DFT results

[r2SCAN+rVV10] Ac6MnSi2S14 [P3]: average manganese spin moment with its induced spin polarisation included = 5 Bohr magnetons
[HSE06] KIF [I4/mmm]: computed band gap = 2.0 eV
[r2SCAN+rVV10 shifted to the HSE06 gap] C24H18N4O6PdS2 [P-1]: refractive index in the long-wavelength limit = 1.79, high-frequency relative permittivity = 3.19, n(589 nm) = 1.83, Δn(λ → ∞) = 0.198, Δn(589 nm) = 0.220, reciprocal dispersive power = 24
[r2SCAN] BaLa2O4 [Cmcm]: Ba 5p electron count per atom (filled states) = 5.9, occupied Ba 5p band centre relative to the VBM = -10.71 eV, La 5d electron count per atom (filled states) = 1.2, occupied La 5d band centre relative to the VBM = -1.65 eV, La 4f electron count per atom (filled states) = 0.2, occupied La 4f band centre relative to the VBM = -0.81 eV
[r2SCAN] Zr3Rh7Si4 [C2/m]: NN Rh–Si separation = 2.34 Å, NN Zr–Si separation = 2.75 Å, NN Zr–Rh separation = 2.85 Å
[r2SCAN] LaCuAg [C2/m]: 400–700 nm absorption cross section per volume of a sphere in water in the small-particle limit = 24 μm²/μm³, 700–1350 nm absorption cross section per volume of a sphere in water in the small-particle limit = 5.9 μm²/μm³
[r2SCAN] Sc2Mn2Ni15 [R-3m]: EFG tensor eigenvalue Vzz for Sc = 2.11 ×10²¹ V/m², Sc quadrupolar asymmetry parameter ηQ = 0.00, magnitude of e²qQ/h at the Sc site = 11.2 MHz, max. NQR freq. (Sc) = 2.41 MHz, EFG tensor eigenvalue Vzz for Mn = 4.12 ×10²¹ V/m², Mn quadrupolar asymmetry parameter ηQ = 0.00
[r2SCAN+U] CaScCr2O8 [I-4m2]: Sc 3d electron count per atom (filled states) = 1.1, occupied Sc 3d band center relative to the Fermi level = -4.68 eV, Cr 3d electron count per atom (filled states) = 3.9, occupied Cr 3d band center relative to the Fermi level = -5.63 eV, O 2p electron count per atom (filled states) = 4.8, occupied O 2p band center relative to the Fermi level = -4.25 eV